DFT results

| formula | space group | case | functional | remark | result |
|---|---|---|---|---|---|
| gas-phase electron-impact dissociative ionization e + SF2Br → SFBr⁺ + F + 2e | - | - | r2SCAN-D4//ωB97X-D3(BJ) | not checked against measurements | thermochemical threshold energy at 0 K 11.73 eV |
| the reaction cyclo[CCH(O)CH2CH2CCHCH2CH2]* + O* → cyclo[CCH(O)CH2CH2CCHCH2CH]* + OH* on Ru(0001) | - | - | harmonic transition-state theory on r2SCAN+rVV10//rev-vdW-DF2 | the same calculation in rev-vdW-DF2 missed its lab check on barriers | log10 of the forward rate constant in s⁻¹ (200 °C, per site at unit coverages) -0.7; log10 of the forward rate constant in s⁻¹ (300 °C, per site at unit coverages) 1.7; log10 of the forward rate constant in s⁻¹ (400 °C, per site at unit coverages) 3.5; log10 of the backward rate constant in s⁻¹ (300 °C, per site at unit coverages) 5.4 |
| LiNbO3-type TaLiO3 | - | substitutional chlorine on the oxygen site | r2SCAN with HSE06 band edges | a further charge may be stable; this method missed its lab check | highest stable charge 1 e; lowest stable charge 0.00 e |
| tungstenite (WS2) | P6_3/mmc, no. 194 | substitutional hafnium on the tungsten site | DD-RSH-CAM | - | highest stable charge 0.00 e; lowest stable charge -2 e |
| short-circuited thin-film capacitor of (001)-oriented P4mm PbTiO3 contacted by the RuO2 planes of two SrRuO3(001) electrodes | - | 17 cation planes thick, ending in PbO, at -3% biaxial strain, cubic perovskite SrRuO3 strained to fit the film, abrupt single-domain model, planes counted from the interface that the polarization points away from | r2SCAN+rVV10 | not checked against measurements | density of states at the Fermi level in cation plane 1 0.11 per eV per cation; density of states at the Fermi level in cation plane 2 0.012 per eV per cation; density of states at the Fermi level in cation plane 3 0.0014 per eV per cation; density of states at the Fermi level in cation plane 4 0.00018 per eV per cation; density of states at the Fermi level in cation plane 5 1.1e-05 per eV per cation; density of states at the Fermi level in cation plane 6 2.3e-06 per eV per cation |
| gaseous Rh2(C14H18)(CO)4 (C14H18 has SMILES CC1=C(C)C2=C(C)C(C)=C(C)C2=C1C) | - | from the crystal with space group P21/c, 4 formula units per primitive cell | rev-vdW-DF2 | - | dipole moment 7.27 D; mean Rh-C bond length 2.200 Å; mean bridged Rh-Rh distance 2.943 Å |
| transition state for diffusion of F into the stepped Mo(321) surface | - | 1.8 F atoms/nm², between its most stable site up to 2.15 Å deep and that 2.15 to 4.3 Å deep | rev-vdW-DF2 | - | largest displacement of a host atom 0.65 Å; strain energy of the host lattice 2.40 eV |
| a-In–Ga–Zn–O with cation ratio In:Ga:Zn = 1:1:2 | - | Ga atom (bonded to 4 O; 3.95 Å from the defect) at an O vacancy (charge +2; the missing O was bonded to 2 Ga and 1 Zn; nearest metals Zn at 1.9 Å, Ga at 2.2 Å, Zn at 2.5 Å, Zn at 2.6 Å and Ga at 2.9 Å) | LAK on r2SCAN geometries | such values missed their lab check; a learned potential made the glass; includes a lasting rearrangement of the glass | quadrupole coupling C_Q of ⁷¹Ga -9.7 MHz |
| α-quartz SiO2(0001) surface bearing 9.7 geminal silanols per nm², with 9.7 OH per nm² then replaced by Cl | - | 1.44 nm² cell | HSE06//r2SCAN+rVV10 | a rebuilt layer, which a real surface needn't reach | highest occupied level of the slab (relative to vacuum) -8.71 eV; lowest unoccupied level of the slab (relative to vacuum) -1.95 eV |
| pristine NiAl(110) | - | N atom (bonded to 2 C and Hf; one of 2 alike) of intact adsorbed Hf(NMe2)4, coverage 1.08 per nm² | r2SCAN ΔSCF on r2SCAN+rVV10 geometries | not checked against measurements | initial-state part of the N 1s shift (relative to N bonded to 2 C and Hf in gaseous Hf(NMe2)4, after adding the adsorbate-free surface's work function) 1.55 eV |
| layered hexagonal GaN alloyed with Ca and Hf (8.33% and 8.33% of the cation sublattice, respectively), flat layers imposed | - | stress-free, one quasi-random Ga40Ca4Hf4N48 cell | LDA | not checked against measurements | lattice constant a 3.376 Å; lattice constant c 4.618 Å |
| an intermediate of the gas-phase reaction HfCpCl3 + HOSiH2OSiH2OH → Hf(OSiH2OSiH2OH)Cl3 + CpH | - | singlet, whose only reacting bonds are the old Hf-C and the old H-O and the new Hf-O and the new H-C; path: direct proton transfer from the second OH; second reactant: a molecular model of a pair of neighbouring silanols; surface modeled: silica | ωB97X-D3(BJ) | - | Hf-C distance (bond that the reaction breaks) 2.89 Å; Hf-C Mayer bond order (bond that the reaction breaks) 0.35; H-O distance (shorter bond that the reaction breaks) 0.97 Å; H-O Mayer bond order (shorter bond that the reaction breaks) 0.89; H-O distance (longer bond that the reaction breaks) 2.65 Å; H-O Mayer bond order (longer bond that the reaction breaks) 0.00 |
| gas-phase dissociative ionization e⁻ + CuH(hfac) → Cu(hfac) + H⁺ + 2 e⁻ | - | hfac: hexafluoroacetylacetonato | r2SCAN-D4//ωB97X-D3(BJ) | not checked against measurements | thermochemical threshold energy at 0 K 15.71 eV |
| SiF2CH3(ads) → SiFCH3(ads) + F(ads) on the Ir(111) surface | - | - | harmonic transition-state theory on RPBE//rev-vdW-DF2 | - | log10 of the forward rate constant in s⁻¹ (200 °C) -3.5; log10 of the forward rate constant in s⁻¹ (300 °C) -0.7; log10 of the forward rate constant in s⁻¹ (400 °C) 1.3; log10 of the backward rate constant in s⁻¹ (300 °C, per site at unit coverages) 8.8 |
| bare α-Al2O3(0001) | - | F atom (in F5Mo; bonded to Mo, and to Al of the surface; one of 3 alike) of the adsorbed product of the step MoF6 → MoF5* + F*, coverage 0.73 per nm² | HSE06 ΔSCF on r2SCAN+rVV10 geometries | not checked against measurements; the product may have lower forms; less sure, as electrons probably drifted into a level that the hole pulls down | core-level F 1s binding-energy shift (relative to F bonded to Mo in gaseous MoF6) -2.26 eV |
| two-atom system of uncharged He and Zn in free space | - | lowest electronic state found, relative to the separate atoms | scalar-relativistic ωB97M-V | not checked against measurements | interaction energy (0.05 Å apart) 11769.2 eV; interaction energy (0.07 Å apart) 7389.8 eV; interaction energy (0.1 Å apart) 4340.6 eV; interaction energy (0.125 Å apart) 3039.6 eV; interaction energy (0.15 Å apart) 2227.2 eV; interaction energy (0.2 Å apart) 1287.7 eV |